Simulation summary

Compound  Case  Method  Remark  Result
rearranged, initially bare β-Si3N4(0001) with 2.7 N/nm² each replaced by 3 Br  1.50 nm² surface cell  r²SCAN+rVV10  a rebuilt layer, which a real surface needn't reach  q_Br from Bader charge analysis, averaged over added Br with 1 Si in the first coordination shell -0.71 e; average Br–Si bond length of added Br bonded to 1 Si 2.199 angstrom
F-covered α-quartz SiO2(0001) (9.7 F nm⁻²) with 1.4 HF nm⁻² adsorbed  1.44 nm² surface cell  r²SCAN+rVV10  a rebuilt layer, which a real surface needn't reach  q_H from Bader charge analysis, averaged over added H with 1 O in the first coordination shell 0.59 e; average H–O bond length of added H bonded to 1 O 0.962 angstrom
initially bare NbN(100), after replacing 5.2 N per nm² by O  0.78 nm² cell  r²SCAN+rVV10  the slab may be too thin  q_O from Bader charge analysis, averaged over added O with 1 Nb in the first coordination shell -0.91 e; average O–Nb bond length of added O bonded to 1 Nb 1.698 angstrom
initially bare (1-102) surface of α-Al2O3 after O → 2 Cl exchange at 6.6 O sites per nm²  1.22 nm² surface cell  r²SCAN+rVV10  a rebuilt layer, which a real surface needn't reach  q_Cl from Bader charge analysis, averaged over added Cl with 1 Al in the first coordination shell -0.82 e; average Cl–Al bond length of added Cl bonded to 1 Al 2.126 angstrom
Br adsorbed on clean Mo(100), coverage 7.6 nm⁻²  0.79 nm² surface cell  r²SCAN+rVV10  r2SCAN+rVV10's magnetism here may be an artefact  q_Br from Bader charge analysis, averaged over added Br with 4 Mo in the first coordination shell -0.54 e; average Br–Mo bond length of added Br bonded to 4 Mo 2.816 angstrom
initially clean anatase TiO2(001) after adsorption of 1.6 HCl/nm²  1.28 nm² surface cell  r²SCAN+rVV10  a rebuilt layer, which a real surface needn't reach; the starting surface has a lower form  q_Cl from Bader charge analysis, averaged over added Cl with 1 Ti in the first coordination shell -0.60 e; average Cl–Ti bond length of added Cl bonded to 1 Ti 2.279 angstrom
initially bare GaAs(110), after adsorbing 4.4 O per nm²  1.35 nm² cell  r²SCAN+rVV10  a rebuilt layer, which a real surface needn't reach  mean q_Bader(O) for added O bonded to 1 As and 1 Ga -1.24 e; O–Ga bond length averaged over added O with 1 As and 1 Ga neighbours 1.840 angstrom; mean O–As interatomic distance for added O bonded to 1 As and 1 Ga 1.737 angstrom
initially bare ZrN(100) after substitution of 2.4 N per nm², each by 3 Cl  0.84 nm² surface cell  r²SCAN+rVV10  -  q_Cl from Bader charge analysis, averaged over added Cl with 4 Zr in the first coordination shell -0.78 e; average Cl–Zr bond length of added Cl bonded to 4 Zr 2.839 angstrom
SrO-terminated, hydroxylated and reconstructed tetragonal SrTiO3(001) surface with two-Sr-bridging OH and lattice OH, after exchanging 0.8 OH per nm² for F  1.21 nm² surface cell  r²SCAN+rVV10  -  q_F from Bader charge analysis, averaged over added F with 2 Sr in the first coordination shell -0.85 e; average F–Sr bond length of added F bonded to 2 Sr 2.451 angstrom
OH-terminated Si(111) (one OH per top Si) with 7.8 OH per nm² replaced by F  1.15 nm² surface cell  r²SCAN+rVV10  -  q_F from Bader charge analysis, averaged over added F with 1 Si in the first coordination shell -0.86 e; average F–Si bond length of added F bonded to 1 Si 1.602 angstrom
Ge(110) terminated with 1 ML H (one per top Ge atom) and loaded with 2.2 HCl/nm²  1.36 nm² surface cell  r²SCAN+rVV10  a rebuilt layer, which a real surface needn't reach  q_Cl from Bader charge analysis, averaged over added Cl with 1 Ge in the first coordination shell -0.58 e; average Cl–Ge bond length of added Cl bonded to 1 Ge 2.203 angstrom
initially bare rutile GeO2(110), after adsorbing 8.4 HCl per nm²  1.07 nm² cell  r²SCAN+rVV10  sensitive to the slab's thickness  q_Cl from Bader charge analysis, averaged over added Cl with 1 Ge in the first coordination shell -0.56 e; average Cl–Ge bond length of added Cl bonded to 1 Ge 2.229 angstrom
initially unpassivated 4H-SiC(11-20) with 1.9 nm⁻² adsorbed Cl  1.07 nm² surface cell  r²SCAN+rVV10  -  q_Cl from Bader charge analysis, averaged over added Cl with 1 Si in the first coordination shell -0.79 e; average Cl–Si bond length of added Cl bonded to 1 Si 2.062 angstrom
initially bare GaN(10-10) after substitution of 4.1 N per nm², each by 3 F  0.99 nm² surface cell  r²SCAN+rVV10  -  q_F from Bader charge analysis, averaged over added F with 2 Ga in the first coordination shell -0.76 e; average F–Ga bond length of added F bonded to 2 Ga 1.943 angstrom
Cl adsorbed on clean Ir(100), coverage 6.8 nm⁻²  1.18 nm² surface cell  r²SCAN+rVV10  -  q_Cl from Bader charge analysis, averaged over added Cl with 2 Ir in the first coordination shell -0.38 e; average Cl–Ir bond length of added Cl bonded to 2 Ir 2.391 angstrom
HCl-covered hexagonal La2O3(0001) (0.8 HCl per nm², starting from the bare surface)  1.20 nm² surface cell  r²SCAN+rVV10  -  q_Cl from Bader charge analysis, averaged over added Cl with 2 La in the first coordination shell -0.79 e; average Cl–La bond length of added Cl bonded to 2 La 3.008 angstrom